According to RPBE//rev-vdW-DF2, CHOH adsorbed on the Rh(211) surface (remark: the same calculation in rev-vdW-DF2 missed its lab check; some starts fell apart, so it may be short-lived) has a formation energy w.r.t. CH4(g) + H2O(g) + H2(g) of 1.40 eV.
At the HSE06 on r2SCAN geometries level, an O atom (bonded to 2 In and 1 Zn; 3.57 Å from the defect) at an O vacancy holding one H (charge +1; as H on metal; the missing O was bonded to 3 In and 1 Zn; nearest metals Zn at 1.8 Å, In at 2.2 Å, In at 2.4 Å, In at 2.6 Å and In at 3.2 Å) in a-InGaZnO (In:Ga:Zn = 2:1:2) (remark: such values missed their lab check; a learned potential made the glass) shows a ¹⁷O C_Q of 5.87 MHz.
According to r2SCAN+rVV10, a C atom (in C2H5S; bonded to 2 H, C and S) of reacted EtSH (split into C2H5S (on Si) and H (on Si)) on bare Pnma-NiSi(010) (shortest cell edge along b) (coverage 0.89 per nm²) (remark: the thin slab distorts; the surface is metastable, as it has a lower form; other products may be lower) has a distance from C to its nearest bonded H neighbour of 1.09 Å, a max. C-H bond distance of 1.10 Å, a bond distance R(C–C) of 1.51 Å, a d_C-S of 1.83 Å and a height along the surface normal, measured from the adsorbate-free slab's topmost heavy atom of 2.7 Å.
At the transition-state theory on HSE06-D3(BJ)//r2SCAN+rVV10 level, the reaction [CH3O3S]* + Ru(EtCp)2 → EtCp* + [CH3O3S]Ru(EtCp) (Ru(EtCp)2 = bis(ethylcyclopentadienyl)ruthenium) at a full inhibitor layer of methanesulfonic acid (bound by MeSO3H + OH* → CH3SO3* + H2O; 3.4 per nm²) on amorphous SiO2 with 4.1×10¹⁴ OH/cm² (1.45 nm² cell, gas at 10 Pa) (remark: not checked against measurements; from a constrained structure, not a true saddle; one patch of a glass that a learned potential made; the constraint may raise the top; the slab has a lower form; with estimated vibrations) shows a log10 of the first-order rate constant for reaction of the adsorbed species, in s⁻¹, at 250 °C of -27.3.
At the HSE06-D3(BJ)//r2SCAN+rVV10 level, the reaction SiH3CH3(g) → SiH2CH3* + H* (dissociative adsorption; SiH2CH3 goes to the Sn atom and H to the Si atom) at the two atoms of one dimer (bare Si and bare Sn) on clean Si(001)-(2×1) (2.36 nm² cell) (remark: r2SCAN+rVV10 missed its lab check on barriers; the saddle covers only part of the step) shows an activation barrier from the adsorbed state of 0.28 eV and a ΔE‡ measured from the infinitely separated reactants of -0.45 eV.
According to r²SCAN, GaN (wurtzite), Zn content 12.5% and Mo content 4.17% of cation sites (stress-free, one quasi-random Ga40Zn6Mo2N48 cell, single domain) (remark: not checked against measurements) has an e33 of 0.72 C/m2, an e31 of -0.38 C/m2, an e15 of -0.22 C/m2 and an e31,eff of a substrate-clamped thin film of -0.58 C/m2.
At the ωB97X-D3(BJ) level, gaseous RhOBr⁺ (quartet, cation of: bromooxorhodium) (remark: a ground state's spin is unsure) shows a harmonic wavenumber of normal mode 1 of 3 in order of increasing frequency of 175 cm-1, a harmonic wavenumber of normal mode 2 of 3 in order of increasing frequency of 285 cm-1 and a harmonic wavenumber of normal mode 3 of 3 in order of increasing frequency of 968 cm-1.
At the r2SCAN+rVV10 level, PH3 adsorbed on bare monoclinic HfO2(001) (coverage 0.95 per nm², intact) (remark: not checked against measurements; the surface is metastable, as it has a lower form) shows an adsorption energy, negative when adsorption is favourable of -0.96 eV.
At the HSE06 level, an O vacancy in the interface region of SiO2 on Si(001), model 2 (0.2 Å into the amorphous SiO2 from interface 1, at a site bonded to 2 Si) (remark: one site in one model; one charge is only metastable; this method missed its lab check) shows a trap energy E_T − E_V for the +1/0 transition, referenced to the Si valence band of -2.02 eV, a trap level depth E_c − E_t for the +1/0 transition, relative to E_c of silicon of 3.14 eV, a defect level (+1/0) above E_V of a-SiO2 of 1.75 eV and an E_CBM(a-SiO2) − ε(+1/0) of 5.72 eV.
At the LC-ωPBE-D3(BJ)/SMD//B3LYP-D4 level, hydrolytic Si–N scission mediated by aqueous H3PO4 in a SiF3-NH2 cluster representing silicon nitride (3 further explicit waters, etchant at 1 mol/L, an alternative to the lowest path found, associative path) (remark: this method missed its lab check; ωB97M-V's Si-N barriers are far below those from measured etch rates) shows a Gibbs free energy of activation ΔG‡ at 25 °C for the greatest climb from the reactants or any previously reached minimum of 75.2 kJ mol⁻¹.
At the scalar-relativistic r2SCAN level, the Sn + Ba system (two neutral atoms in free space) (lowest electronic state found, spin-unrestricted) shows a difference between the numbers of majority- and minority-spin electrons at 2.6 Å of 2 and a difference between the numbers of majority- and minority-spin electrons at 2.8 Å of 2.
According to rev-vdW-DF2 with spin-orbit coupling, a 4-layer WSe2 slab in the AbA-BcB-CaC-AcA configuration (sites lettered from the bottom, anions in capitals) (remark: not checked against measurements) has an energy of the valence band top at the Gamma point measured from the vacuum level above of -5.074 eV, a fraction of the VBM probability density in layer 1 from the bottom of 5 %, a fraction of the VBM probability density in layer 2 from the bottom of 31 %, a fraction of the VBM probability density in layer 3 from the bottom of 50 %, a fraction of the VBM probability density in layer 4 from the bottom of 15 % and a CB edge position (0.56 of the way from the zone centre to K) vs. top vacuum level of -4.137 eV.
At the PBE0-D3(BJ)//ωB97X-D3(BJ) level, the gas-phase ion-pair formation e⁻ + InMe(NEtMe) → In(NEtMe)⁺ + CH3⁻ + e⁻ (remark: not checked against measurements) shows a thermochemical reaction threshold ΔE(0 K) of 7.57 eV.
According to RPBE//r2SCAN+rVV10, the reaction SiH2Cl* → SiHCl* + H* (decomposition of an adsorbed fragment; the group's H moves to a surface Si atom that is three or more bonds from its site, and its Si atom bonds to a surface Si atom that is two bonds from its site) at the two atoms of one dimer (Si-SiH2Cl and Si-Cl) on otherwise bare Si(001)-(2×1) strained −1.5% in plane (2.29 nm² cell) (remark: not checked against measurements) has a reaction energy of -0.67 eV.
At the LAK with a full core hole on r2SCAN geometries level, an O atom (of a hydroxyl; neighbours Zn at 2.07 Å (which has 5 O), Zn at 2.09 Å (5 O), In at 2.26 Å (7 O); H at 0.988 Å; 0.99 Å from the defect) at interstitial H (charge +1; as a hydroxyl; nearest metals Zn at 2.2 Å, Zn at 2.4 Å, Zn at 2.7 Å, In at 2.7 Å and In at 2.9 Å) in amorphous-phase InGaZnO4 (1 eV broadening, energy scale calibrated to ZnO's measured peak) (remark: not checked against measurements; a learned potential made the glass) shows an O K-edge absorption cross section at the 1st of 2 peaks of 0.99 Mb and an O K-edge XAS peak cross-section (peak 2 of 2) of 1.39 Mb.
At the r2SCAN on r2SCAN+rVV10 geometries level, a free-standing (101) slab of monoclinic (P21/c) ZrO2 with 8 cation layers (bare) (remark: not checked against measurements) shows a surface energy (mean of both faces) of 1.70 J m-2, a relative energy with the bulk monoclinic (P21/c) phase set to zero of 549.2 meV per cation and an absolute vacuum-level difference between the two surfaces of 0.01 eV.
At the r²SCAN level, a Ga atom (bonded to 4 O; 2.99 Å from the defect) at an O vacancy holding one H (charge +1; as H on metal; the missing O was bonded to 2 In and 1 Ga; nearest metals In at 2.0 Å, In at 2.1 Å, Ga at 3.0 Å, In at 3.3 Å and Zn at 3.3 Å) in a-InGaZnO (In:Ga:Zn = 1:2:1) (remark: such values missed their lab check; a learned potential made the glass) shows a ⁷¹Ga quadrupolar coupling constant C_Q of 45.8 MHz and an electric-field-gradient (EFG) asymmetry η of 0.57.
At the r²SCAN level, an O atom (bonded to 2 Ga and 1 Zn; 3.36 Å from the defect) at an O vacancy (charge +2; the missing O was bonded to 3 Ga; nearest metals Ga at 2.4 Å, Ga at 2.5 Å, Ga at 2.6 Å, Ga at 2.8 Å and Zn at 3.0 Å) in amorphous Ga-Zn oxide (Ga:Zn = 2:1) (remark: not checked against measurements; a learned potential made the glass; includes a lasting rearrangement of the glass; without the cell's charged background, about 0.2 eV higher per unit of positive charge; with the core hole its sign may differ) shows an initial-state O 1s core-level binding energy shift relative to the O average in the defect-free film of 0.31 eV and a change in the atom's initial-state O 1s binding energy on introducing the defect of 0.10 eV.
According to HSE06, Mg on Mo's site in 2H-MoS2 [P63/mmc] (remark: a further charge may be stable) has a highest stable charge state of 0.00 e.
According to harmonic transition-state theory on rev-vdW-DF2, the reaction Co(CH3C(O)CHC(CH2)O)(acac)2* → Co(acac)2* + CH3C(O)CHC(CH2)O* on Co/Si-terminated CoSi(100) (acac: acetylacetonate) (remark: this method missed its lab check on barriers; the barrier may be too low, as DFT didn't follow the whole path; the barrier may be far too high, as the path may not begin at the reactant's lowest pose) has a log10(k_1/s⁻¹), forward step, T = 200 °C of 5.8, a log10(k_1/s⁻¹), forward step, T = 300 °C of 7.3, a log10(k_1/s⁻¹), forward step, T = 400 °C of 8.3 and a log10 of the reverse rate constant in s⁻¹ at 300 °C, per site at unit coverages of 2.7.
At the r2SCAN+rVV10//rev-vdW-DF2 level, SiH2N(CH3)2* dissociation to SiHN(CH3)2* + H* on Si-terminated RhSi(011), a MnP-type structure indexed with b < a < c (remark: not checked against measurements) shows an energy change of the surface reaction, each species adsorbed on its own of 0.06 eV.
According to PBEsol on r2SCAN geometries, the coherent twin interface on the (111) plane in zinc selenide [F-43m, no. 216] (a rotation twin, with 2×10²⁰ free electrons per cm³) (remark: not checked against measurements) has a fault energy per unit area of 10.2 mJ/m².
According to r²SCAN, an O atom (bonded to 2 In, 1 Ga and 1 Zn; 3.57 Å from the defect) at interstitial H (charge +1; as a hydroxyl; nearest metals Ga at 2.4 Å, In at 2.6 Å, In at 2.7 Å, In at 2.8 Å and In at 3.1 Å) in a-InGaZnO (In:Ga:Zn = 2:1:3) (remark: such values missed their lab check; a learned potential made the glass) has a ¹⁷O C_Q of -3.39 MHz and an electric-field-gradient (EFG) asymmetry η of 0.69.
According to rev-vdW-DF2, the conversion of adsorbed Ir(CH2CHCH2)(CO)3 and adsorbed oxygen into adsorbed Ir(CH2CHCH)(CO)3 and adsorbed OH on Ir(211) (remark: the barrier may be far too high, as the path may not begin at the reactant's lowest pose; further bonds break past the saddle) has a length of the breaking C-H bond in the transition state of 1.50 Å, a d_TS(H-O), forming bond of 1.18 Å, a magnitude of the TS imaginary frequency with the slab atoms held fixed of 1456 cm-1, a total net Bader charge of the adsorbed species in the TS geometry of -1.27 e and a ZPE difference between transition state and initial state of -0.16 eV.
According to r2SCAN+rVV10, an isolated slab of 6 cation layers cut parallel to the (-201) plane of β-Ga2O3 (space group C2/m) (indexed on a 12.2 × 3.0 × 5.8 Å cell, at -2% biaxial strain, bare) (remark: not checked against measurements) has an average metal–oxygen bond distance for surface O bonded to 3 cations of 1.87 Å, a mean Bader charge q_B of μ_3-O at the surface of -1.26 e, an average metal–oxygen bond distance for surface O bonded to 4 cations of 2.03 Å and a mean Bader charge q_B of μ_4-O at the surface of -1.31 e.
At the r2SCAN-D4//ωB97X-D3(BJ) level, the gas-phase ion-pair formation e⁻ + Rh(SiH3)(CO)2 → Rh(CO)2⁻ + SiH3⁺ + e⁻ (remark: not checked against measurements) shows a thermochemical reaction threshold ΔE(0 K) of 8.89 eV.
According to ωB97M-V//r2SCAN+rVV10, the reaction Al* + 3 F* + 2 SiBr4(g) → Al vacancy + AlFBr2(g) + 2 SiFBr3(g) at a top Al atom (originally bonded to 3 F and 3 O) on fluorinated (0001)-oriented alpha-phase Al2O3, fluorine areal density 10.2×10¹⁴ cm⁻² (in a rebuilt form of the surface, 1.37 nm² cell) (remark: r2SCAN+rVV10 missed its lab check on which materials etch; the starting site has a lower form; the surface has many rebuilt forms, and lower ones may exist) has an energy of the overall reaction per atom removed of 3.94 eV.
At the r2SCAN+rVV10 level, SiH3Cl adsorbed on Ru(0001), with a quarter layer of O in hcp hollows (2×2) (coverage 0.99 per nm², intact) (remark: at best metastable, as a reacted form is lower in r2SCAN+rVV10) shows a shortest bond from adsorbate Cl to surface Ru of 2.57 Å, a largest Si-Cl bond length change, adsorbed minus free molecule of 0.055 Å and a largest Si-H bond length change, adsorbed minus free molecule of -0.004 Å.
At the RPBE//r2SCAN+rVV10 level, the reaction Al* + 3 F* + 3 HNMe2(g) → Al(NMe2)3(g) + 3 HF(g) at the added Al atom (originally bonded to 5 F) on α-AlF3 (01-12) surface with one additional AlF3 unit on it (1.92 nm² cell) (remark: r2SCAN+rVV10 missed its lab check on which materials etch) shows an energy of the overall reaction per atom removed of 5.21 eV.
At the r2SCAN with HSE06 band edges level, C_N in ordered Sc0.125Al0.875N [Cm, no. 8] (an ordered alloy, on the 4b site with 3 Al + 1 Sc neighbours at a mean 1.91 Å) (remark: a further charge may be stable; a charge may not be stable; the carriers may be the host's own; this method missed its lab check) shows a highest stable charge state of 5 e.
At the HSE06 ΔSCF level, a Si atom (bonded to 4 O at 1.60 to 1.65 Å; 4.8 Å into the amorphous SiO2 from the interface) in a stack of SiO2-covered Ge(001) (remark: atoms' shifts narrowly missed their lab check; one small model of the interface; the frozen core made Si's shifts 12% too large in test molecules) shows a ΔE_B(Si 2p) referenced to the average line position inside the a-SiO2 layer of -0.11 eV.
According to GGA-PBEsol, Ga-substituted wurtzite AlN (33.3% cation-site substitution) (stress-free, one quasi-random Al32Ga16N48 cell) has a static dielectric constant perpendicular to c at fixed strain of 8.83 and a clamped static relative permittivity along the c axis of 10.13.